Computed values

r2SCAN run on Ti5Ru3 [P4/mmm], (1 1 0)-oriented surface, thickness t = 4.3 Å finished: specific surface energy = 2.33 J/m^2
r2SCAN run on Co2PtNi2Al5 [P4/mmm], (1 1 0)-oriented surface, thickness t = 4.0 Å finished: specific surface energy = 2.05 J/m^2
PET-OMat-S (machine-learned potential) run on Ag2SiSe3 [P21/c], (0 1 0)-oriented surface, thickness t = 10.3 Å finished: specific surface energy = 0.17 J/m^2
r²SCAN+SOC run on Sr2Pt2GaAl [Ibam], (1 1 0)-oriented surface, thickness t = 11.4 Å (remark: doubtful: it includes the strain energy of another functional's geometry) finished: specific surface energy = 0.90 J/m^2
PET-MAD-S 1.6 (machine-learned potential) run on Ta8Pt [Fmmm], (0 0 1)-oriented surface, thickness t = 20.5 Å finished: specific surface energy = 2.84 J/m^2
HISS run on Ta5W4 [I4/mmm], (1 1 0)-oriented surface, thickness t = 13.7 Å (remark: doubtful: it includes the strain energy of another functional's geometry) finished: specific surface energy = 3.22 J/m^2
optPBE-vdW run on HfTi2Ge2 [P4/mbm], (1 0 1)-oriented surface, thickness t = 12.2 Å (remark: doubtful: it includes the strain energy of another functional's geometry) finished: specific surface energy = 2.08 J/m^2
MEAM (force field) run on Mn2Fe2Co [R-3m], (0001)-oriented surface, thickness t = 9.9 Å finished: specific surface energy = 1.25 J/m^2
r2SCAN run on CoPSe [P21/c], (1 0 0)-oriented surface, thickness t = 11.1 Å finished: specific surface energy = 0.62 J/m^2
r²SCAN+SOC run on HfTi3C2As2 [P3m1], (11-20)-oriented surface, thickness t = 8.0 Å (remark: doubtful: it includes the strain energy of another functional's geometry) finished: specific surface energy = 2.02 J/m^2
PBEsol+D3(BJ) run on Cs2PbZn2S4 [C2/m], (0 1 0)-oriented surface, thickness t = 4.0 Å (remark: doubtful: it includes the strain energy of another functional's geometry) finished: specific surface energy = 0.56 J/m^2
PBEsol run on CdHfF6 [Fm-3m], (0 0 1)-oriented surface, thickness t = 12.6 Å finished: specific surface energy = 0.30 J/m^2
HSE06 run on SrCuSF [P4/nmm], (1 0 0)-oriented surface, thickness t = 13.6 Å finished: specific surface energy = 0.64 J/m^2
r²SCAN+rVV10 run on Mg2NiSi [P63/mmc], (10-10)-oriented surface, thickness t = 3.5 Å (remark: doubtful: it includes the strain energy of another functional's geometry) finished: specific surface energy = 1.37 J/m^2
r2SCAN run on MgCdZnSe3 [P3m1], (11-20)-oriented surface, thickness t = 6.2 Å finished: specific surface energy = 0.44 J/m^2
r2SCAN run on TaRhGe [Pnma], (0 1 0)-oriented surface, thickness t = 7.7 Å finished: specific surface energy = 2.51 J/m^2